DFT results

We ran HSE06 at r2SCAN's lattice on the Ge-H pair (Ge(Si)–Hᵢ) in β-N₄Si₃ (C1-symmetric defect with net charge +1) and found that its bond length H-N (at the defect) is 1.069 Å and its distance H···N (to the nearest acceptor that the defect's H faces) is 1.627 Å.

When the Li-H pair (Li(Al)–Hᵢ) in wurtzite AlN (P6₃mc, no. 186) (q = 0, point group Cs, approximately C_3v) is calculated with RPBE at r2SCAN's lattice, the bond length H-N (at the defect) is 1.018 Å, the distance H···N (to the nearest acceptor that the defect's H faces) is 2.527 Å and the bond length Li-H (at the defect) is 1.811 Å.

When the Fe-H pair (Fe(Ga)–Hᵢ) in wurtzite GaN (defect charge 0, Cs point symmetry) is calculated with PBEsol at r2SCAN's lattice, the bond length H-N (at the defect) is 1.047 Å.